GaP, O_P-O_P, charge -2, atom: Ga with 2 O at 1.97 to 1.99 Å and 2 P at 2.40 to 2.43 Å, 2.0 Å from the defect
functional: r2SCAN
Bader charge of Ga (ground state): 1.24 e
change in the Bader charge of Ga (from the perfect crystal): 0.44 e

MoC in P-6m2, no. 187, Ga_C
functional: r2SCAN
Bader charge of Ga: -0.15 e
magnetic moment of Ga: 0 μB
relaxation volume: 11.4 Å³
shortest Ga-Mo distance: 2.34 Å
shortest Ga-C distance: 2.82 Å

β-phase Ga2O3 (010) facet with a hydroxyl layer of 5.8 terminally bound and 5.8 bridge-bonded OH per nm², surface Ga atom (bonded to 5 O, and to O of the adsorbate; 1.7 Å below the adsorbate-free surface's top heavy atom) beside the adsorbed product of the step O-Sn(NMe2)3* + H2O → O-Sn(NMe2)2(OH)* + HNMe2 (earlier: Sn(NMe2)4 binds at O-H and loses NMe2 as HNMe2), at a coverage of 0.73/nm²
functional: r2SCAN on r2SCAN+rVV10 geometries
remark: the product may have lower forms
Bader charge of Ga (ground state): 2.01 e
Bader charge of Ga (with the core hole, counting its charge): 2.42 e

one Ga atom on free-standing monolayer h-BN with a 21.8° tilt boundary of pentagons and heptagons, with N-N bonds, where it lands from below
functional: r2SCAN+rVV10
Bader charge of Ga: 1.13 e
Hirshfeld moment of Ga: 0.72 μB
net spin moment: 1 μB
shortest Ga-N distance: 1.85 Å

RhAl in Pm-3m, no. 221, Ga diffusion by exchange with a vacancy, substituting for Al, as a complex with a vacant Al site
functional: r2SCAN
Bader charge of Ga (in the lowest state): 0.58 e
magnetic moment of Ga (in the lowest state): 0 μB
relaxation volume (in the lowest state): -5.6 Å³
shortest Ga-Rh distance (in the lowest state): 2.55 Å
shortest Ga-Al distance (in the lowest state): 2.98 Å